[r2SCAN+rVV10] La3FeSb [Pm-3m]: elastic constant (C11) = 83.0 GPa, elastic constant (C12) = 47.3 GPa, elastic constant (C44) = 40.0 GPa